First-principles data

## ordered PdGe0.5Si0.5 (Pmc21)
PET-OMAD-S (machine-learned potential) results
lowest zone-centre optic mode frequency (negative when imaginary): 91.97 cm^-1

## VMnB2 (Amm2)
DFT (PBEsol) results
lowest zone-centre optic mode frequency (negative when imaginary): 258.0 cm^-1

## BiSi2NbO8 (I-4m2)
MACE-MPA-0 (machine-learned potential) results
lowest zone-centre optic mode frequency (negative when imaginary): 115.4 cm^-1

## ordered In0.8Ga0.2P0.6As0.4 (R3m)
MACE-MPA-0 (machine-learned potential) results
lowest zone-centre optic mode frequency (negative when imaginary): 34.28 cm^-1